DFT results

We ran vdW-DF2 on RhPt$_2$Zr$_2$Y [I4mm] (remark: doubtful: the cell and its end members may not have kept one structure) and found that its YZr$_2$Rh$_3$–YZr$_2$Pt$_3$ mixing energy (P4/mmm endmembers as reference) is -0.559 meV per atom.